Computed values

* MgZnCd₂O₄ (space group Cmc2₁, #36): AM05 harmonic average of the effective mass of holes over crystal directions 0.509 m_0
* ZrNCl (space group R-3m), sheet, 1 layer: DFT (LDA) harmonic average of the effective mass of holes over crystal directions 3.547 m_0
* Mg₂CdZnO₄ (space group P3m1, #156): PBEsol+D3 harmonic average of the effective mass of holes over crystal directions 0.925 m_0
* PbV2O6 (space group C2/m), sheet, 1 layer: rev-vdW-DF2 harmonic average of the effective mass of holes over crystal directions 3.290 m_0
* CsRb₃H₄ (space group Pm3̄m, #221): DFT-PBEsol harmonic average of the effective mass of holes over crystal directions 0.721 m_0, VRH shear modulus G 8.49 GPa, E_VRH 20.52 GPa, highest zone-center phonon frequency of the computed cell 594.3 1/cm, mixing energy relative to RbH and CsH in the Fm3̄m structure 9.308 meV/atom, Hill-averaged Poisson ratio 0.208
* CsKNaAlH₆ (space group F4̄3m, #216): DFT-PBEsol harmonic average of the effective mass of holes over crystal directions 0.956 m_0, VRH shear modulus G 20.74 GPa, E_VRH 49.78 GPa, highest zone-center phonon frequency of the computed cell 1466 1/cm, mixing energy relative to Cs₂NaAlH₆ and K₂NaAlH₆ in the Fm3̄m structure 8.526 meV/atom, Hill-averaged Poisson ratio 0.200
* K₄ZnPAs (space group R3m, #160): DFT-PBEsol (remark: doubtful) harmonic average of the effective mass of holes over crystal directions 2.281 m_0
* Mg₃CdH₂F₆ (space group C2/m, #12): PBE+D3(BJ) (remark: doubtful) harmonic average of the effective mass of holes over crystal directions 2.046 m_0
* HfZrSeS₅ (space group Pm, #6): DFT (LDA) harmonic average of the effective mass of holes over crystal directions 0.593 m_0
* Li₄Zn₄As₃P (space group P4̄3m, #215): WC harmonic average of the effective mass of holes over crystal directions 0.119 m_0
* YBi₃Cl₁₂ (space group Im3̄m, #229): DFT-r2SCAN harmonic average of the effective mass of holes over crystal directions 0.255 m_0
* SiGeCOS (space group Cc): DFT-PBE (remark: doubtful) harmonic average of the effective mass of holes over crystal directions 2.449 m_0
* WMoO₆ (space group Pmn2₁, #31), atomically thin sheet, 1-layer slab: rev-vdW-DF2 harmonic average of the effective mass of holes over crystal directions 1.200 m_0
* InGaSSe (space group R3m, #160): DFT (LDA) harmonic average of the effective mass of holes over crystal directions 0.169 m_0
* YLu₂ScO₆ (space group R3, #146): DFT-PBEsol harmonic average of the effective mass of holes over crystal directions 1.210 m_0, highest zone-center phonon frequency of the computed cell 622.7 1/cm, mixing energy relative to YSc₃O₆ and YLu₃O₆ in the R3 structure 4.879 meV/atom, VRH shear modulus G 73.84 GPa, E_VRH 186.9 GPa, elastic stiffness c11 282.8 GPa
* ScInN₂ (space group R3̄m, #166): r²SCAN+D3(BJ) harmonic average of the effective mass of holes over crystal directions 0.423 m_0, VRH shear modulus G 121.7 GPa, E_VRH 304.7 GPa, elastic stiffness c11 408.1 GPa, elastic stiffness c12 117.1 GPa